{"compound": "CHCHCH* fragmentation step giving C2H2* + CH* on an Ir(100) slab", "method": "r2SCAN+rVV10//rev-vdW-DF2", "remark": "the same calculation in rev-vdW-DF2 missed its lab check", "reaction barrier measured from the adsorbed reactant [eV]": 0.93}
{"compound": "elementary step CH3OH* → CH3O* + H* on F-covered Ru(0001) with 11.8 preadsorbed F atoms per nm²", "system": "1.02 nm² cell", "method": "optB88-vdW//rev-vdW-DF2", "remark": "the same calculation in rev-vdW-DF2 missed its lab check on clean surfaces' barriers; the barrier may be too high, as the path starts above the reactants' lowest state", "reaction barrier measured from the adsorbed reactant [eV]": 2.09, "reverse E_a relative to isolated adsorbed products [eV]": 1.12, "E_TS − E(gas-phase reactant) [eV]": 0.61, "difference in gas-referenced transition-state energy between the covered and clean surfaces (covered − clean) [eV]": 0.61}
{"compound": "reaction MoCp(CO)2(NO)* → Mo(CO)2(NO)* + (Cp)* on Mo(110) precovered with 4.6 NH per nm²", "system": "1.75 nm² cell", "method": "r2SCAN+rVV10//rev-vdW-DF2", "remark": "the same calculation in rev-vdW-DF2 missed its lab check on clean surfaces' barriers; an adsorbed state may be short-lived; the barrier may be far too high, as the path may not begin at the reactant's lowest pose; DFT didn't follow the whole path", "reaction barrier measured from the adsorbed reactant [eV]": 2.82}
{"compound": "the reaction Ni(tmeda)(C2H5)Cl* → Ni(tmeda)(C2H4)Cl* + H* on Al-terminated NiAl(100)", "system": "tmeda: tetramethylethylenediamine", "method": "r2SCAN+rVV10//rev-vdW-DF2", "remark": "the same calculation in rev-vdW-DF2 missed its lab check; a bond is so stretched that an adsorbate may be little more than its pieces; a pose with a barely broken bond is lower; the path may rise further; only an estimate, as no saddle converged", "reaction barrier measured from the adsorbed reactant [eV]": 0.23}